Task: estimate the B3LYP-D4/C-PCM with no outer waters result for [Ru(C2HO4)(H2O)5]²⁺ dissolved in water (octahedral, doublet, ligand bound by 1 carboxyl O, protonated at carboxyl O; ligand, in any protonation state: oxalate).
Answer: Ru–O_carboxyl bond distance 2.031 Å, shortest ruthenium–water bond length 2.035 Å and maximum Ru–O distance to coordinated water 2.087 Å